According to DFT (PBEsol), PtGe₃S₄ [Pmmm] has an enthalpy of formation of -0.20 eV per atom.

According to MACE-MPA-0 (machine-learned potential), Ca3ZnO4 [Amm2] has an enthalpy of formation of -2.55 eV per atom.

At the r2SCAN+rVV10 level, Pd₂CoIn [P4/mmm] shows an enthalpy of formation of -0.28 eV per atom.

At the DFT-LDA level, InAl₃Sb₃As [P3m1] (remark: doubtful: it includes the strain energy of another functional's geometry) shows an enthalpy of formation of -0.16 eV per atom.

According to PET-OMAD-S (machine-learned potential), HfZrAl₄ [F4̄3m] has an enthalpy of formation of -0.49 eV per atom.

According to r2SCAN-L, CdB₂O₄ [Cccm] (remark: doubtful: it includes the strain energy of another functional's geometry) has an enthalpy of formation of -2.03 eV per atom.

According to optB86b-vdW, CoRu₇ [Fm3̄m] (remark: doubtful: it includes the strain energy of another functional's geometry) has an enthalpy of formation of 0.14 eV per atom.

According to PET-OMAD-S (machine-learned potential), Sc₅PdZn₄ [P4/mmm] has an enthalpy of formation of -0.50 eV per atom.

According to DFT-LDA, NbNi₂Al₃ [P4/mmm] has an enthalpy of formation of -0.58 eV per atom.

At the WC level, MnFeRhGe [F-43m] shows an enthalpy of formation of -0.24 eV per atom.

At the DFT-LDA level, Ti2Sb [Pnma] (remark: doubtful: it includes the strain energy of another functional's geometry) shows an enthalpy of formation of -0.52 eV per atom.

According to BEEF-vdW, MoNiAg₂Al₆ [Amm2] (remark: doubtful: it includes the strain energy of another functional's geometry) has an enthalpy of formation of -0.08 eV per atom.